{"compound": "Nb2B3", "space_group": "Cmcm", "method": "LAK", "remark": "not checked against measurements", "resistivity–mean free path product for transport along a, constant-λ approximation [×10⁻¹⁶ Ω m²]": 10.7, "resistivity–mean free path product for transport along b, constant-λ approximation [×10⁻¹⁶ Ω m²]": 14.7, "resistivity–mean free path product for transport along c, constant-λ approximation [×10⁻¹⁶ Ω m²]": 8.66, "product of bulk resistivity and electron mean free path, averaged over current directions, with constant mean free path [×10⁻¹⁶ Ω m²]": 10.8}
{"compound": "K3Au5Tl", "space_group": "Imma", "system": "crystal structure from r2SCAN, cell edges a, c, b in order of increasing length", "method": "r²SCAN", "resistivity–mean free path product for transport along a, constant-λ approximation [×10⁻¹⁶ Ω m²]": 29.3, "resistivity–mean free path product for transport along b, constant-λ approximation [×10⁻¹⁶ Ω m²]": 50.3, "resistivity–mean free path product for transport along c, constant-λ approximation [×10⁻¹⁶ Ω m²]": 44.5, "product of bulk resistivity and electron mean free path ρ_0λ (constant λ, conductivity averaged over directions) [×10⁻¹⁶ Ω m²]": 39.2}
{"compound": "CaPd3O4", "space_group": "Pm-3n", "system": "r²SCAN geometry", "method": "LAK", "remark": "it has a gap, or nearly one, in some functional, so may be no metal", "ρλ at constant λ [×10⁻¹⁶ Ω m²]": 133}
{"compound": "SrHgPb", "space_group": "P63mc", "system": "r²SCAN geometry", "method": "LAK", "resistivity–mean free path product for transport along a, constant-λ approximation [×10⁻¹⁶ Ω m²]": 98.6, "resistivity–mean free path product for transport along c, constant-λ approximation [×10⁻¹⁶ Ω m²]": 132, "product of bulk resistivity and electron mean free path ρ_0λ (constant λ, conductivity averaged over directions) [×10⁻¹⁶ Ω m²]": 108}
{"compound": "Li2BaMg2Si2", "space_group": "R-3m", "system": "r²SCAN geometry", "method": "r2SCAN with spin–orbit coupling", "remark": "its Fermi surface is small, so slight doping could change this greatly; it has a gap, or nearly one, in some functional, so may be no metal", "resistivity–mean free path product for transport along a, constant-λ approximation [×10⁻¹⁶ Ω m²]": 281, "resistivity–mean free path product for transport along c, constant-λ approximation [×10⁻¹⁶ Ω m²]": 308, "product of bulk resistivity and electron mean free path ρ_0λ (constant λ, conductivity averaged over directions) [×10⁻¹⁶ Ω m²]": 289}
{"compound": "D022 Al3V", "system": "r²SCAN geometry", "method": "HSE", "remark": "its Fermi surface is small, so slight doping could change this greatly", "resistivity–mean free path product for transport along a, constant-λ approximation [×10⁻¹⁶ Ω m²]": 199, "resistivity–mean free path product for transport along c, constant-λ approximation [×10⁻¹⁶ Ω m²]": 111, "product of bulk resistivity and electron mean free path ρ_0λ (constant λ, conductivity averaged over directions) [×10⁻¹⁶ Ω m²]": 158}
{"compound": "ε-Cu3Sn", "space_group": "Pmmn", "system": "crystal structure from r2SCAN, cell edges a, c, b in order of increasing length", "method": "GGA-PBEsol", "resistivity–mean free path product for transport along a, constant-λ approximation [×10⁻¹⁶ Ω m²]": 9.45, "resistivity–mean free path product for transport along b, constant-λ approximation [×10⁻¹⁶ Ω m²]": 9.49, "resistivity–mean free path product for transport along c, constant-λ approximation [×10⁻¹⁶ Ω m²]": 10.3, "product of bulk resistivity and electron mean free path ρ_0λ (constant λ, conductivity averaged over directions) [×10⁻¹⁶ Ω m²]": 9.72}
{"compound": "β-LiAl", "method": "TASK", "remark": "not checked against measurements", "ρλ at constant λ [×10⁻¹⁶ Ω m²]": 111}